formula  space group  case  functional  remark  result
In2Te  -  (110) film, about 12 Å thick, with Ag for the outermost In  rMS-RPBEl  -  mean density of states in a window of roughly ±0.2 eV centred on EF 0.173 states/eV per atom
Ni4S  P-421c  -  r2SCAN  -  mean density of states in a window of roughly ±0.2 eV centred on EF 0.805 states/eV per atom
W₂IrRh  I4/mmm  -  LDA  -  mean density of states in a window of roughly ±0.2 eV centred on EF 0.457 states/eV per atom; Fermi velocity averaged over the Fermi surface 7.287 10⁵ m/s
RhCu₄Zn₅ (110)  P4/mmm  thickness t = 6.3 Å  PBEsol  -  mean density of states in a window of roughly ±0.2 eV centred on EF 0.362 states/eV per atom
SmCuO2  R-3m  -  N12  -  mean density of states in a window of roughly ±0.2 eV centred on EF 1.094 states/eV per atom; Fermi velocity averaged over the Fermi surface 0.701 10⁵ m/s; spin polarization near the Fermi level 100 %; max. atomic spin moment ms 5.116 Bohr magnetons
ZrCuGa (112̄0)  P6̄m2  thickness t = 10.4 Å  SCAN+rVV10  -  mean density of states in a window of roughly ±0.2 eV centred on EF 0.625 states/eV per atom
ZrPdSi  P6̄2m  -  HSE06  -  mean density of states in a window of roughly ±0.2 eV centred on EF 0.313 states/eV per atom
TaNb₄Ge₃ (101)  I4/mcm  thickness t = 9.1 Å  BEEF-vdW  -  mean density of states in a window of roughly ±0.2 eV centred on EF 0.638 states/eV per atom
Co2AgCu  R3m  -  r2SCAN  -  mean density of states in a window of roughly ±0.2 eV centred on EF 0.527 states/eV per atom; Fermi velocity averaged over the Fermi surface 5.306 10⁵ m/s; spin polarization near the Fermi level -49.07 %; max. atomic spin moment ms 1.968 Bohr magnetons
NiCu₅ (112̄0)  P3̄m1  thickness t = 7.5 Å  PBEsol  -  mean density of states in a window of roughly ±0.2 eV centred on EF 0.507 states/eV per atom; spin polarization near the Fermi level -20.12 %; max. atomic spin moment ms 0.433 Bohr magnetons
BaFe2Se4  I4/m  (101) surface, 4.3 Å film  vdW-DF-cx  not the ground state; doubtful  mean density of states in a window of roughly ±0.2 eV centred on EF 0.985 states/eV per atom
TaPt₂ (110)  I4/mmm  thickness t = 4.8 Å  r2SCAN+SOC  -  mean density of states in a window of roughly ±0.2 eV centred on EF 0.661 states/eV per atom
In2Sn  C2/m  -  r2SCAN  -  mean density of states in a window of roughly ±0.2 eV centred on EF 0.444 states/eV per atom
V₄NiGa  Cmmm  -  PBEsol  -  mean density of states in a window of roughly ±0.2 eV centred on EF 0.725 states/eV per atom; GH 77.65 GPa; E_Hill 205.6 GPa; νH 0.324; aggregate compressional wave velocity VP 6.383 km/s; speed of sound (shear waves, polycrystal) 3.257 km/s
Y₃PtAu₂In₃ (101̄0)  P6̄2m  thickness t = 13.3 Å  vdW-DF3-opt1  doubtful  mean density of states in a window of roughly ±0.2 eV centred on EF 0.760 states/eV per atom
AuIn₈ (100)  I4/mmm  thickness t = 9.8 Å  MS-B86bl  -  mean density of states in a window of roughly ±0.2 eV centred on EF 0.356 states/eV per atom
YGeS (101)  P4/nmm  thickness t = 10.3 Å  rMS-RPBEl  doubtful  mean density of states in a window of roughly ±0.2 eV centred on EF 0.205 states/eV per atom
Y5Sc4In4  I4/m  (101) surface, 13.2 Å film  vdW-DF3-opt1  -  mean density of states in a window of roughly ±0.2 eV centred on EF 1.267 states/eV per atom
V₅Pd (100)  C2/m  thickness t = 4.4 Å  PBEsol  -  mean density of states in a window of roughly ±0.2 eV centred on EF 1.399 states/eV per atom; spin polarization near the Fermi level -15.06 %; max. atomic spin moment ms 0.875 Bohr magnetons
Ca₂YAg (110)  P4mm  thickness t = 10.3 Å  HSE06  -  mean density of states in a window of roughly ±0.2 eV centred on EF 0.863 states/eV per atom
ScAg₄  I4/m  -  r2SCAN  -  mean density of states in a window of roughly ±0.2 eV centred on EF 0.348 states/eV per atom
TiWB2  Pmc21  (010) surface, 9.0 Å film  HSE06  -  mean density of states in a window of roughly ±0.2 eV centred on EF 0.358 states/eV per atom
TiNb₂ (101)  I4/mmm  thickness t = 12.4 Å  PBEsol  -  mean density of states in a window of roughly ±0.2 eV centred on EF 1.236 states/eV per atom
NbV₂Ga₂  -  (001)-oriented film, ~10 Å thick ({110} of the parent tetragonal lattice), outermost V replaced by W  HSE06  doubtful: the cells may be in different spin or electronic states, so their differences needn't come from the stated change  mean density of states in a window of roughly ±0.2 eV centred on EF 0.683 states/eV per atom
NbRuP (010)  Pnma  thickness t = 3.7 Å  PBEsol  -  mean density of states in a window of roughly ±0.2 eV centred on EF 0.945 states/eV per atom
Ni₂AuIn (101̄0)  P6mm  thickness t = 14.6 Å  HSEsol  -  mean density of states in a window of roughly ±0.2 eV centred on EF 0.351 states/eV per atom
ScAgGe  P-6m2  (11-20) surface, 10.8 Å film  PBEsol  -  mean density of states in a window of roughly ±0.2 eV centred on EF 0.637 states/eV per atom
La₂CrAl₃ (101̄0)  P6₃/mmc  thickness t = 4.9 Å  PBEsol+SOC  -  mean density of states in a window of roughly ±0.2 eV centred on EF 0.831 states/eV per atom; max. atomic spin moment ms 3.164 Bohr magnetons; largest single-atom μ_orb (magnitude) 0.032 Bohr magnetons
Pd₄Au₅ (100)  I4/mmm  thickness t = 4.3 Å  LDA  doubtful  mean density of states in a window of roughly ±0.2 eV centred on EF 0.856 states/eV per atom
Zr2Co2Al  P4/mbm  (100) surface, 6.9 Å film  SOGGA  -  mean density of states in a window of roughly ±0.2 eV centred on EF 0.826 states/eV per atom
Ti₅AlPb₂ (101)  I4/mcm  thickness t = 4.6 Å  r2SCAN+SOC  -  mean density of states in a window of roughly ±0.2 eV centred on EF 1.290 states/eV per atom
Sc₃CoIn₂  P4/mmm  -  LDA+SOC  -  mean density of states in a window of roughly ±0.2 eV centred on EF 0.698 states/eV per atom; max. atomic spin moment ms 0.414 Bohr magnetons; largest single-atom μ_orb (magnitude) 0.023 Bohr magnetons